hybrid DFT (HSE06) predicts that the (11-20) surface of Ta4GaGeC2 (space group P-6m2) (6.3 Å film) has a theoretical bandgap energy of 0.00 eV. vdW-DF3-opt2 gives MgGa12 (space group Im-3) a density of states within about 0.4 eV of the Fermi energy of 0.405 states/eV per atom. r²SCAN+SOC gives TaVCuPtPd12 (space group Immm) (remark: doubtful: it includes the strain energy of another functional's geometry) a ΔH$_{mix}$ relative to V$_2$CuPtPd$_{12}$ (I4/mmm) and Ta$_2$CuPtPd$_{12}$ (I4/mmm) of 1.393 meV/atom. MACE-MPA-0 (machine-learned potential) gives AlTiBr$_5$Cl (space group P1, no. 1) an elastic Debye temperature θ$_D$ of 251.9 K. r²SCAN+D3(BJ)-ATM predicts that the (11-20) surface of RbCaCO3F (space group P-6m2) (10.2 Å film) has a valence band maximum below the vacuum level of 5.80 eV. DFT (r2SCAN) predicts that O substituting for N (site 4 of 4) in Zr8N7 (space group C2/m) (1 in 14) has a length of lattice vector a of 11.24 angstrom, a b of 6.486 angstrom, a unit cell dimension c of 5.623 angstrom, an average distance from the impurity site to the 6 nearest atoms of 2.321 angstrom and a volume change per atom of -0.090 %. DFT (r2SCAN) gives a (100) slab of Ga$_2$AgRh$_2$ (space group P4/mbm, no. 127) (7.1 Å film) a density of states within about 0.2 eV of the Fermi energy of 0.493 states/eV per atom. hybrid DFT (HSE06) predicts that a (0001) slab of Sn$_2$V (space group P6$_2$22, no. 180) (4.9 Å film) (remark: doubtful) has a density of states within about 0.2 eV of the Fermi energy of 0.442 states/eV per atom. r²SCAN+D3(BJ) predicts that a sheet of NbTi2Sn2S10 (space group C2/m) (1 layer) has a density of states within about 0.2 eV of the Fermi energy of 0.163 states/eV per atom. r²SCAN+D3(BJ) predicts that a two-dimensional (2D) nanosheet of HfSeTe (space group P2$_1$/m, no. 11) (2 layers) has a ⟨d$_{NN}$⟩ of 2.730 angstrom, a thickness d from the bottommost to the topmost atom of 10.22 angstrom and an average spacing between neighboring layers of 6.656 angstrom. r²SCAN+SOC gives a Cd atom occupying an In lattice site (CdIn) in Al$_4$InIr$_5$ (space group P4/mmm, no. 123) (1 in 4) (remark: doubtful: it includes the strain energy of another functional's geometry) a substitutional energy of 0.19 eV. r²SCAN+D3(BJ) predicts that a sheet of CrTe2I (space group C2/m) (2 layers) has an electron affinity χ of 4.50 eV. vdW-DF3-opt1 gives Co$_2$SrN$_2$ (space group I4/mcm, no. 140) a cell volume per atom of 14.7 Å³ per atom. r²SCAN+D3(BJ)-ATM gives the (010) surface of AgCu3Au4Sn4 (space group C2/m) (6.5 Å film) (remark: doubtful: the k-mesh, or the interpolation on it, may be too coarse) a density of states within about 0.2 eV of the Fermi energy of 0.278 states/eV per atom. AM05 predicts that Sn substituting for Si in WTi2C2Si (space group P63/mmc) (1 in 8) has a density of states within about 0.4 eV of the Fermi energy of 0.483 states/eV per atom. r²SCAN+SOC gives a neutral N vacancy defect (VN) in niobium nitride (NbN) (space group P$\bar{6}$2m, no. 189) (36-atom cell) a density of states within about 0.4 eV of the Fermi energy of 0.230 states/eV per atom. DFT (r2SCAN) gives a (001) slab of Ir$_2$Lu$_5$ (space group C2/c, no. 15) (10.4 Å film) a surface energy per unit area of 1.42 J/m^2. hybrid DFT (HSE06) gives a (11$\bar{2}$0) slab of AlFeCu$_2$O$_4$ (space group P$\bar{3}$m1, no. 164) (7.0 Å film) a theoretical bandgap energy of 1.47 eV. DFT (r2SCAN) predicts that VMn2Co (space group Fm-3m) (remark: doubtful) has a net spin moment of 1.21 μ_B/atom. WC predicts that Se substituting for Br (next to 2 Tl) in Cs2Tl3Br5 (space group C2/m) (1 in 15) has a net spin magnetic moment per cell of 1 μ_B and a maximum site-projected spin moment of 0.353 μ_B. hybrid DFT (HSE06) gives Nb$_4$Sr$_3$Ba$_2$O$_{15}$ (space group P3m1, no. 156) (remark: doubtful: the cell and its end members may not have kept one structure) a ΔH$_{mix}$ relative to Ba$_5$Nb$_4$O$_{15}$ (P$\bar{3}$m1) and Sr$_5$Nb$_4$O$_{15}$ (P$\bar{3}$m1) of 3.853 meV/atom. HISS predicts that Hf5TiRh8In2 (space group P2/m) has a density of states within about 0.4 eV of the Fermi energy of 0.450 states/eV per atom. DFT (PBEsol) gives AlTiLa$_3$S$_7$ (space group P6$_3$, no. 173) a formation energy from the elements of -1.90 eV atom⁻¹. DFT (LDA) gives MgIrZn2 (space group I4/mmm) (remark: doubtful: it includes the strain energy of another functional's geometry) a formation energy from the elements of -0.30 eV atom⁻¹.